DFT results

Gd2Ir3Si (space group R-3m) by r2SCAN -> cell volume per atom 17.5 Å^3/atom
Ga2GeSe4 (space group P21) by r²SCAN+rVV10 -> density 4.84 g/cm3, signed distance to the hull of all other phases (positive above) 48 meV atom⁻¹, cohesive energy of the solid 3.49 eV/atom
Mg11RuW12O48 (space group P2), no spin by r²SCANh -> E_f -2.56 eV/atom
ZnTe (space group P63mc) by a fit to the RPA's screening (on r²SCAN's bands) -> reciprocal screening length 1.17 Å⁻¹